Simulation summary

α-cristobalite SiO2(101) with a single-silanol density of 4.9 nm⁻², reaction O-Si(OMe)3* + H2O → O-Si(OH)(OMe)2* + MeOH (co-reactant's ligand exchange; following O-H* + Si(OMe)4 → O-Si(OMe)3* + MeOH; the grafted Si is bonded to one O of the surface), cell area 1.63 nm² by r²SCAN+rVV10 -> zero-point energy correction to the activation barrier from the adsorbed state -0.08 eV, ZPE(TS) − ZPE(separated reactants) 0.02 eV, ΔZPE_ads (pre-reaction state) 0.10 eV, change in zero-point energy from isolated reactants to isolated products 0.05 eV
bare Ge(100), with buckled dimers (p(2×2)), reaction ZrCp(NMe2)3 → Zr(C5H5)(NMe2)2* + NMe2* (dissociative adsorption), 1.28 nm² cell by r²SCAN+rVV10 (remark: the saddle covers only a later part of the step) -> zero-point correction to the activation barrier, from the start of the path -0.02 eV, ZPE correction to the apparent activation barrier, measured from the separated reactants 0.05 eV